Calculations on Cu2NS4 (space group P2/m) (scheme: MBD-FI, parts: layers) with HSE06+MBD-FI (on r²SCAN+rVV10's structures, with its gain from restacking) yield an exfoliation energy in HSE06+MBD-FI of 6.6 meV/Å².
Calculations on Ta<sub>2</sub>Se (space group P4/nmm, #129) (scheme: MBD-FI, parts: layers) with HSE06+MBD-FI (on r²SCAN+D4's structures) yield an exfoliation energy in HSE06+MBD-FI of 36.0 meV/Å².
With HSE06+MBD-FI (on r²SCAN+rVV10's structures), we obtain for α-NaOH (scheme: MBD-FI, parts: layers) (remark: unreliable with an alkali metal) an exfoliation energy in HSE06+MBD-FI of 49.4 meV/Å².
Calculations on CaP<sub>2</sub>O<sub>6</sub>N<sub>2</sub>H<sub>6</sub> (space group P-3, #147) (scheme: MBD-FI, parts: layers) with HSE06+MBD-FI (on r²SCAN+rVV10's structures) yield an exfoliation energy in HSE06+MBD-FI of 110.3 meV/Å².
With HSE06+MBD-FI (on r²SCAN+U+rVV10's structures), we obtain for Mn<sub>13</sub>V<sub>2</sub>O<sub>30</sub> (space group R-3, #148) (scheme: MBD-FI, parts: layers) an exfoliation energy in HSE06+MBD-FI of 8.5 meV/Å².